According to DD-RSH-CAM, Ba vacancy in BaSi2O2N2 in Pbcn has a transition level ε(2+/0) measured from the VBM of 0.05 eV, a transition level ε(2+/0) measured down from the CBM of 5.74 eV, a transition level ε(0/1−) measured from the VBM of 0.62 eV, a transition level ε(0/1−) measured down from the CBM of 5.16 eV, a transition level ε(1−/2−) measured from the VBM of 1.36 eV and a transition level ε(1−/2−) measured down from the CBM of 4.43 eV.
At the r2SCAN with HSE06 band edges level, N on O's site in BaGeO3 in P212121 (site 4a at 0.21 0.29 0.95) shows a no. of unpaired electrons for defect charge +2 of 1, a no. of unpaired electrons for defect charge +1 of 0.00, a no. of unpaired electrons for defect charge 0 of 1 and a no. of unpaired electrons for defect charge -1 of 0.00.
At the r2SCAN+rVV10 with HSE06 band edges level, Bi_i in rhombohedral thallium bismuth telluride (TlBiTe2) in No. 166 (remark: further charges may be stable) shows a transition level ε(3+/2+) measured from the VBM of 0.31 eV, a transition level ε(3+/2+) measured down from the CBM of 0.36 eV, a transition level ε(2+/1+) measured from the VBM of 0.36 eV, a transition level ε(2+/1+) measured down from the CBM of 0.30 eV, a transition level ε(1+/1−) measured from the VBM of 0.48 eV and a transition level ε(1+/1−) measured down from the CBM of 0.19 eV.
At the r2SCAN+rVV10 level, triclinic C7H7KO6S(010) in No. 2 (H termination above O) shows an average surface stress (f_xx + f_yy)/2 (positive in tension) of 0.4 N/m.
According to r2SCAN, the P_C-Ge_C associate in cubic diamond (C) has a transition level ε(1+/0) measured from the VBM of 3.83 eV.
At the r2SCAN with HSE06 band edges level, Mg_Pr in PrInO3 perovskite shows a number of unpaired spins in the +1 charge state (4f electrons not counted) of 0.00, a number of unpaired spins in the 0 charge state (4f electrons not counted) of 1 and a number of unpaired spins in the -1 charge state (4f electrons not counted) of 0.00.
At the r2SCAN+rVV10 level, the (10-1) facet of monoclinic strontium gallium arsenide (Sr3Ga2As4) in No. 15 (Ga termination above As, from the bulk band edges) shows an IP of 3.7 eV.
According to r2SCAN with HSE06 band edges, v_Sn in tetragonal Be2SnSiAs4 in No. 82 (in the growth environment that most promotes this defect) (remark: further charges may be stable) has a defect formation energy E^f for a mid-gap Fermi level of 2.49 eV.
At the r2SCAN+rVV10 level, monoclinic SO3(10-1) in No. 14 (O termination above S, from the bulk band edges) shows an IP of 9.7 eV.
According to r2SCAN, zinc-blende CoN(110) (CoN termination above CoN) has an average surface stress (f_xx + f_yy)/2 (positive in tension) of 1.4 N/m.
According to r2SCAN, the (001) facet of monoclinic lanthanum bismuth manganese oxide (LaBi3Mn4O12) in No. 6 (2 O termination above Bi, O, 2 Mn, O, Bi, 2 O, 2 O and LaO) has an E_vac − E_F of 4.6 eV.
According to r2SCAN+rVV10, the (100) surface of LiBH4·H2O in P21/c (ending in H over H and H) has a vertical relaxation of surface hydrogen (negative towards the centre of the slab) of -0.03 angstrom.
At the r2SCAN level, the (110) surface of CaCuRhO4 in Imma (ending in half a plane of Ca over 2 O) shows a vertical relaxation of surface calcium (negative towards the centre of the slab) of -0.06 angstrom.
According to r2SCAN, a neutral Ti vacancy in TiTaC2 in R-3m (Ti-rich) has a formation enthalpy of 6.3 eV.
According to HSE06, N on O's site next to P on Si's site in ZrSiO4 in I41/amd (remark: N_O–P_Si(+5) may not be converged; the host may rearrange around N_O–P_Si(+5)) has a metastable transition level ε(5+/4+) measured from the VBM of 0.65 eV and a metastable transition level ε(5+/4+) measured down from the CBM of 5.80 eV.
According to HSE06, Ba5V3O12F apatite(10-10) (Ba termination above O, from the bulk band edges) has an EA of 1.1 eV.
At the r2SCAN level, the (31-1) facet of monoclinic rubidium lithium molybdenum oxide (RbLiMoO4) in No. 9 (O termination above O, from the bulk band edges) shows an EA of 2.4 eV.
At the r2SCAN+U level, the (001) facet of monoclinic calcium manganese hafnium oxide (Ca2MnHfO6) in No. 14 (Ca2O2 termination above 2 O, from the bulk band edges) shows an IP of 4.8 eV.
At the HSE06 level, Y on Al's site next to interstitial N in wurtzite AlN in P63mc (remark: shallow levels aren't counted) shows a maximum stable charge of 3 e and a most negative stable charge state of -3 e.
According to r2SCAN, the (112) facet of tetragonal barium magnesium fluoride (BaMg2F6) in No. 123 (Mg termination above 2 F) has a surface formation energy of 0.6 J m⁻².
At the HSE06 level, the Mg_Si-F_O associate in alpha-quartz SiO2 in No. 154 (remark: the host may rearrange around F_O–Mg_Si(+2); shallow levels aren't counted) shows a maximum stable charge of 2 e.
According to r2SCAN+rVV10, the (0001) surface of YAgTeS in R-3m (ending in S over Y) has an average surface stress (f_xx + f_yy)/2 (positive in tension) of 3.2 N/m.
Experiment gives VF4 (hexagonal) a formation enthalpy of -1403.3 kJ/mol (298 K). At the r2SCAN+U+rVV10 level, orthorhombic vanadium fluoride (VF4) in No. 53 shows a formation enthalpy of -3.0 eV per atom.
At the r2SCAN level, the Ti_Hf-Sc_Hf associate in orthorhombic hafnium oxide (HfO2) in No. 29 shows a transition level ε(0/1−) measured from the VBM of 0.07 eV, a transition level ε(1−/2−) measured from the VBM of 3.51 eV and a transition level ε(2−/3−) measured from the VBM of 4.57 eV.